Crystal	Space group	Functional	Mean distance between the Sb site and its first-shell neighbors [Å]
Sb3AlNAs3	Cm	PBEsol	2.683